DFT results

amorphous Hf57Si35Ta8 oxide | r2SCAN with HSE06's shift (remark: a learned potential made the glass) | calculated band gap energy by the Tauc method 5.231 eV | n (λ = 633 nm) 1.875
amorphous Zr–Al–Hf–O (21 at.% Zr, 9.8 at.% Al, 4.2 at.% Hf and 65 at.% O) | r2SCAN with HSE06's shift (remark: a learned potential made the glass) | calculated band gap energy by the Tauc method 5.269 eV | n (λ = 633 nm) 2.086
amorphous Al–La–O (20.4 at.% Al, 19.6 at.% La and 60 at.% O) | r2SCAN with HSE06's shift (remark: a learned potential made the glass) | calculated band gap energy by the Tauc method 5.582 eV | n (λ = 633 nm) 1.890
amorphous Bi–Ga–Ti–Te–O (15 at.% Bi, 10.1 at.% Ga, 6 at.% Ti, 6.4 at.% Te and 62.5 at.% O) | r2SCAN with HSE06's shift (remark: a learned potential made the glass) | calculated band gap energy by the Tauc method 3.811 eV | n (λ = 633 nm) 2.216
amorphous Si–Ca–Al–O–N (22.5 at.% Si, 14 at.% Ca, 3.6 at.% Al, 50.9 at.% O and 9 at.% N) | r2SCAN with HSE06's shift (remark: a learned potential made the glass) | calculated band gap energy by the Tauc method 5.447 eV | n (λ = 633 nm) 1.682
amorphous Ge27As12Se61 | r2SCAN with HSE06's shift (remark: a learned potential made the glass; this method failed a lab check: Tauc gap, between like materials) | calculated band gap energy by the Tauc method 1.469 eV
amorphous Ge40Se39S21 | r2SCAN with HSE06's shift (remark: a learned potential made the glass; this method failed a lab check: Tauc gap, between like materials) | calculated band gap energy by the Tauc method 1.363 eV
amorphous Sn–Hf–Ge–O (21.7 at.% Sn, 7 at.% Hf, 4.7 at.% Ge and 66.7 at.% O) | r2SCAN with HSE06's shift (remark: a learned potential made the glass) | calculated band gap energy by the Tauc method 2.999 eV | n (λ = 633 nm) 2.020